Sr16Ti6IrNbO32 (P-1) | r2SCAN meta-GGA | density of states effective mass of holes mdh 8.46 m0 | energy separation between the highest and second-highest valence bands at the VBM k-point 0.07 eV | minimum splitting between the top two valence bands near the VBM 0.04 eV | magnitude of the exchange splitting of the valence band edge 0.00 eV